First-principles data

| compound | symmetry | case | functional | remark | result |
|---|---|---|---|---|---|
| rhombohedral Y4Ti3GeO14 | R-3m | fluorine atom occupying an oxygen lattice site, 18h site at (0.14, 0.86, 0.69) | r²SCAN with HSE06 band edges | further charges may be stable | zero phonon line (hole capture at charge 0) 3.77 eV; relaxation energy (hole capture at charge 0) 0.98 eV; mean phonon energy (hole capture at charge 0) 71 meV; lower bound on the Huang Rhys factor (hole capture at charge 0) 13.8; classical barrier to nonradiative capture (hole capture at charge 0) 2.00 eV; emission peak if radiative (hole capture at charge 0) 2.80 eV |
| rhombohedral Li8TaNb7O24 (lithium tantalum niobium oxide) | R3 | fluorine atom occupying an oxygen lattice site, at (0.02, 0.67, 0.22) on the 9b Wyckoff position | hybrid DFT (HSE06) | further charges may be stable | zero phonon line (hole capture at charge 0) 4.28 eV; relaxation energy (hole capture at charge 0) 0.57 eV; mean phonon energy (hole capture at charge 0) 86 meV; lower bound on the Huang Rhys factor (hole capture at charge 0) 6.7; classical barrier to nonradiative capture (hole capture at charge 0) 5.95 eV; emission peak if radiative (hole capture at charge 0) 3.70 eV |
| triclinic Ba(AsF6)2 | P1 | interstitial hydrogen | r²SCAN+rVV10 with HSE06 band edges | further charges may be stable | zero phonon line (hole capture at charge -1) 5.00 eV; relaxation energy (hole capture at charge -1) 1.91 eV; mean phonon energy (hole capture at charge -1) 44 meV; lower bound on the Huang Rhys factor (hole capture at charge -1) 43.2; classical barrier to nonradiative capture (hole capture at charge -1) 1.25 eV; emission peak if radiative (hole capture at charge -1) 3.09 eV |
| sulvanite-type Cu3TaTe4 | - | interstitial tantalum | r²SCAN+rVV10 with HSE06 band edges | - | zero phonon line (hole capture at charge 0) 1.13 eV; relaxation energy (hole capture at charge 0) 0.04 eV; emission peak if radiative (hole capture at charge 0) 1.09 eV; emission width at 300 K (hole capture at charge 0) 0.11 eV |
| orthorhombic Ag3PS4 | Pmn2_1 | chlorine atom occupying a sulfur lattice site, at (0.22, 0.66, 0.57) on the 4b Wyckoff position | r²SCAN with HSE06 band edges | further charges may be stable | zero phonon line (hole capture at charge -1) 1.25 eV; relaxation energy (hole capture at charge -1) 0.46 eV; mean phonon energy (hole capture at charge -1) 29 meV; lower bound on the Huang Rhys factor (hole capture at charge -1) 15.8; classical barrier to nonradiative capture (hole capture at charge -1) 0.34 eV; emission peak if radiative (hole capture at charge -1) 0.79 eV |
| orthorhombic Sr2ZrO4 (strontium zirconium oxide) | Pbam | lanthanum atom occupying a strontium lattice site | r²SCAN with HSE06 band edges | further charges may be stable | zero phonon line (hole capture at charge 0) 4.60 eV; relaxation energy (hole capture at charge 0) 1.01 eV; mean phonon energy (hole capture at charge 0) 57 meV; lower bound on the Huang Rhys factor (hole capture at charge 0) 17.7; classical barrier to nonradiative capture (hole capture at charge 0) 3.20 eV; emission peak if radiative (hole capture at charge 0) 3.59 eV |
| orthorhombic ZnPt3O6 (zinc platinum oxide) | Cmmm | oxygen vacancy defect, Wyckoff site 8p, x = 0.21, y = 0.37, z = 0 | r²SCAN with HSE06 band edges | further charges may be stable | zero phonon line (electron capture at charge 0) 0.72 eV; relaxation energy (electron capture at charge 0) 0.18 eV; mean phonon energy (electron capture at charge 0) 44 meV; lower bound on the Huang Rhys factor (electron capture at charge 0) 4.1; classical barrier to nonradiative capture (electron capture at charge 0) 0.42 eV; emission peak if radiative (electron capture at charge 0) 0.55 eV |
| 2H-MoSe2 | P6_3/mmc | selenium vacancy defect | r²SCAN+rVV10 with HSE06 band edges | - | zero phonon line (hole capture at charge -1) 0.94 eV; relaxation energy (hole capture at charge -1) 0.08 eV; emission peak if radiative (hole capture at charge -1) 0.86 eV; emission width at 300 K (hole capture at charge -1) 0.15 eV |